First-principles data

one-shot HSE06 on r²SCAN+rVV10 orbitals and geometries predicts that a free-standing (011) film of 8 cation layers cut from polar orthorhombic (Pca21) HfO2 (polar axis c, with 1 HF taken up on each face per 37 Å² cell) (remark: not checked against measurements; it may have no barrier to the lower form; sensitive to the arrangement of H; only metastable; the k-mesh can miss a band edge) has a bulk-based EA of the positively polarized surface of 1.48 eV and a bulk-referenced electron affinity (negative polarization face) of 3.74 eV.
HSE06 on r²SCAN+rVV10 geometries predicts that a vacuum-separated Hf$_{0.5}$Zr$_{0.5}$O$_{2}$ (100) slab containing 6 cation layers and constructed from the monoclinic structure (space group P21/c) (alternating Hf/Zr layers, NH substituted for O at 1 site(s) per 27 Å² cell on each side) (remark: not checked against measurements; sensitive to the arrangement of H; the k-mesh can miss a band edge) has an E$_{ea}$ relative to the bulk conduction-band edge (mean of both sides) of 1.67 eV.
one-shot HSE06 on r²SCAN+rVV10 orbitals and geometries gives a freestanding anatase (I41/amd) TiO$_{2}$ (001) slab with 2 cation layers (uncovered surfaces) (remark: not checked against measurements; one-shot gaps come out too wide in this compound; the k-mesh can miss a band edge) an electron affinity referenced to the mean vacuum level of the two surfaces of 3.03 eV and a calculated energy band gap (counting any surface states) of 4.6 eV.
r²SCAN+rVV10 predicts that a polar o-phase (Pca21) ZrO$_{2}$ (101) film with 6 layers of metal ions and vacuum on both sides (polarization along c, per 37 Å² cell: 3 H$_{2}$O on each side, 1 H⁺ removed from the positive side and added to the negative side) (remark: not checked against measurements; sensitive to the arrangement of H; the k-mesh can miss a band edge) has a bulk-based EA of the positively polarized surface of 2.33 eV and a bulk-referenced electron affinity (negative polarization face) of 1.09 eV.
r²SCAN+rVV10 predicts that a freestanding (110)-oriented film of rocksalt AlN (Fm-3m, 16 cation layers thick) (uncovered surfaces) (remark: not checked against measurements; the k-mesh can miss a band edge) has an E$_{ea}$ relative to the bulk conduction-band edge (mean of both sides) of 0.00 eV.
r²SCAN+rVV10 gives a free-standing (10-10) film of 3 cation layers cut from hexagonal (P-3m1) La2O3 (Miller indices referred to a 3.9 × 3.9 × 6.1 Å cell, clean surface) (remark: not checked against measurements; the k-mesh can miss a band edge) an E$_{ea}$ relative to the bulk conduction-band edge (mean of both sides) of 1.25 eV.
one-shot HSE06 on r²SCAN+rVV10 orbitals and geometries gives a freestanding (110)-oriented cubic fluorite CeO$_{2}$ (Fm-3m) film 8 cation layers thick (1 NH$_{3}$ adsorbed on each surface per 42 Å² cell) (remark: not checked against measurements; sensitive to the arrangement of H; one-shot gaps come out too wide in this compound; the k-mesh can miss a band edge) an E$_{ea}$ relative to the bulk conduction-band edge (mean of both sides) of 0.98 eV.
one-shot HSE06 on r²SCAN+rVV10 orbitals and geometries predicts that an unsupported (101) slab of rutile GeO$_{2}$ (space group P42/mnm) containing 6 cation layers (2×1 lateral supercell (A = 46 Å²), top and bottom surfaces each carrying 1 NH$_{3}$) (remark: not checked against measurements; sensitive to the arrangement of H; the k-mesh can miss a band edge) has an E$_{ea}$ relative to the bulk conduction-band edge (mean of both sides) of 3.29 eV.